DFT results

We ran r2SCAN on FeW₃ (Cmmm) and found that its heat of formation is 0.11 eV atom⁻¹.
When CoGa₅Sc₃ (P6̄2m) is calculated with r2SCAN, the heat of formation is -0.65 eV atom⁻¹.
When Al₂HfSc₉ (P4/mmm) is calculated with r2SCAN, the heat of formation is -0.13 eV atom⁻¹.
We ran r2SCAN on AlNi₂Sc (Fm3̄m) and found that its heat of formation is -0.62 eV atom⁻¹.